Calculations on the N_{O}–Si_{Ge} center in quartz-type germanium dioxide with HSE06 yield a net spin moment (charge +1) of 2 μB, a net spin moment (charge 0) of 1 μB and a net spin moment (charge -1) of 0 μB. Calculations on the F_{O}–V_{Ga} center in β-gallium oxide with PBE0 (remark: the host may rearrange around v_Ga(-2); v_Ga can rearrange into a lower defect) yield a binding energy (positive if they attract) (F_O(+1) + v_Ga(-2) → F_O–v_Ga(-1)) of 2.08 eV. With HSE06, we obtain for Ba on Hf's site next to Sn on Hf's site in monoclinic HfO2 (P21/c) (remark: the host may rearrange around Ba_Hf–Sn_Hf(0); the host may rearrange around Ba_Hf(0)) a binding energy (positive if they attract) (Ba_Hf(0) + Sn_Hf(0) → Ba_Hf–Sn_Hf(0)) of 0.62 eV. With r2SCAN+rVV10 with HSE06 band edges, we obtain for an O_{Se} center in GeInSe (R-3m) (in the growth that favours it most) a formation energy with Fermi level at valence band top (charge 0) of 0.79 eV. With r2SCAN+rVV10, we obtain for the (0 0 1) surface of hafnium tritelluride (HfTe₃) (P2₁/m) (2 Te termination above Hf) an outer atoms move out from slab middle (Te) of 0.00 Å. Calculations on the Cl_{Te}–P_{Te} center in zinc telluride (ZnTe) (F-43m) with HSE06 (remark: the host may rearrange around Cl_Te–P_Te(-2)) yield a net spin moment (charge -2) of 0 μB. With r2SCAN with HSE06 band edges, we obtain for a S_{P} center in BaP₁₀ (Cmc2₁) (site 4a at 0 0.19 0.58) (remark: further charges may be stable) an emission width at 300 K (hole capture at charge -1) of 0.33 eV. Calculations on a N_{O} center in barium phosphate (Ba₃(PO₄)₂) (R-3m) (site 18h at 0.15 0.85 0.57) with HSE06 yield a transition level above valence band (+1/0) of 1.17 eV, a transition level below conduction band (+1/0) of 5.83 eV, a transition level above valence band (0/-1) of 2.76 eV and a transition level below conduction band (0/-1) of 4.24 eV. Calculations on the (01-18) surface of C₃Hf₄N (R-3m) (C3Hf4N termination above C3Hf4N) with r2SCAN yield a surface energy of 1.8 J/m². Calculations on the (0001) surface of BaGaGe (P6₃/mmc) (half a layer of Ba termination above Ge) with r2SCAN yield a tensile surface stress averaged over directions of 0.4 N/m. Calculations on a random alloy of La₃Nb₀.₇Sb₀.₃O₇ (Cmcm) with r2SCAN (remark: The cell didn't keep the structure that is given, since the atoms of one kind of site moved 0.17 Å together, so its values are those of a distorted form) yield a mean lengths of the given structures bonds (Nb–O) of 2.00 Å and a mean lengths of the given structures bonds (Sb–O) of 2.00 Å. With HSE06, we obtain for the (0 0 1) surface of zinc selenite (ZnSeO₃) (Pbca) (O termination above Zn, from the bulk band edges) an ionization energy of 7.7 eV.